formula & symmetry & functional & calculated band gap with spin-orbit coupling [eV] & density [g/cm³] & energy above competing phases [meV/atom] \\
\hline
Ga8Ti8O27S & P1 & HSE & 3.67 & 4.35 & 99 \\